First-principles data

Co₂Hf₃NiSi₃ (112̄0) surface [P3m1, #156], t_film = 5.9 Å
functional: r2SCAN+rVV10
specific surface energy: 2.20 J m-2

Na2HgBr4 [Cmmm]
functional: r²SCAN
lattice parameter along the a axis: 8.428 Å
lattice parameter b: 11.86 Å
length of lattice vector c: 4.143 Å

GeNi₄S₈Sn [F4̄3m, #216]
functional: r²SCAN
ΔE_f: -0.34 eV/atom

Li₂PtH₆ (lithium hexahydridoplatinate(IV)) [Fm3̄m, #225], In substitutional on Pt, sublattice concentration 1/8
functional: BEEF-vdW
net spin magnetization integrated over the cell: 0.999 Bohr magnetons
largest atomic spin magnetic moment: 0.067 Bohr magnetons